When EuCaMgPAs [Cmc21, No. 36] is calculated with MACE-MPA-0 (machine-learned potential), the formation energy is -1.1 eV per atom.
When rock-salt VC [Fm-3m] is calculated with LDA, the formation energy is -0.5 eV per atom. Measurements on it find a formation enthalpy of -24.35 kcal/mol (298 K, sample of questionable purity and stoichiometry, combustion calorimetry).
When inverse Heusler Mn2CoGe [F-43m] is calculated with optB86b-vdW (remark: doubtful: it includes the strain energy of another functional's geometry), the formation energy is -0.2 eV per atom.
We ran HSE06 on YSi2 [P6/mmm] and found that its formation energy is -0.5 eV per atom.
When SrLiIn2Sn [I4mm, No. 107] is calculated with vdW-DF-cx (remark: doubtful: it includes the strain energy of another functional's geometry), the formation energy is -0.4 eV per atom.
We ran PBEsol on Mg5Cd5Y2 [Pmma, No. 51] (2 + 2 superlattice) and found that its formation energy is -0.2 eV per atom.
We ran PET-OMAD-S (machine-learned potential) on TaRhAu [I4mm, No. 107] and found that its formation energy is -0.4 eV per atom.
We ran HSE06 on CsRbH2Te2 [Pm] (1 + 1 superlattice) and found that its formation energy is -0.6 eV per atom.